First-principles data

BaSrO2 (barium strontium oxide) in R-3m was studied in HSE06+D3, where its net spin moment equals 0.00 Bohr magnetons per atom. Within r²SCAN, the Au-Ga-Al compound Au2GaAl3 in I-42d is found to have a net spin moment of 0.00 Bohr magnetons per atom. the Th-Co-Ni compound ThCo3Ni2 in P6/mmm was studied in r²SCAN, where its net spin moment equals 0.00 Bohr magnetons per atom. AcCdSb (actinium cadmium antimonide) in P63/mmc was studied in r²SCAN, where its net spin moment equals 0.00 Bohr magnetons per atom.